At the ωB97M-V/SMD//B3LYP-D4 level, the aqueous cleavage of the Ti-O bond of Ti(OH)3-OTi(OH)3 (a cluster model of TiO2) by H2PO4⁻ (3 further explicit waters, etchant at 1 mol/L, a path on which the metal first binds the new group) (remark: this method missed its lab check; the metal has fewer neighbors than in many solids, so may react far more easily than its film; the metal may hold too few waters; ωB97M-V's barriers on metals are below measured ones; forms with a further bridge, which can be much lower, were left out) shows a ΔE‡_elec(gas) contribution to ΔG‡ (25 °C) of 110.9 kJ/mol, a zero-point vibrational energy (ZPVE) contribution to the Gibbs energy of activation at 25 °C of 2.6 kJ/mol, a thermal contribution to the activation enthalpy (excluding zero-point energy) at 25 °C of -2.0 kJ/mol and a −TΔ‡S (25 °C) of 3.6 kJ/mol.

According to transition-state theory on HSE06-D3(BJ)//r²SCAN+rVV10 with a ωB97M-V cluster correction, the etch step (*Ge)3Ge(CH3) + H2O(g) → (*Ge)2Ge(CH3)(OH) + *GeH (H2O breaking the Ge-Ge back bond) on Ge(111):H (1 H per top Ge) (lateral cell size: 1.25 nm²) (remark: r2SCAN+rVV10 missed its lab check on barriers) has a log10 of the elementary-step rate per free surface site in s⁻¹ from the gas at p = 1 Torr and T = 25 °C of -34.1, a log10 of the elementary-step rate per free surface site in s⁻¹ from the gas at p = 1 Torr and T = 250 °C of -18.8, a log10 of the elementary-step rate per free surface site in s⁻¹ from the gas at p = 1 Torr and T = 600 °C of -10.5 and a base-10 logarithm of the first-order rate constant in s⁻¹ for reaction of the adsorbed reactant at 25 °C of -28.2.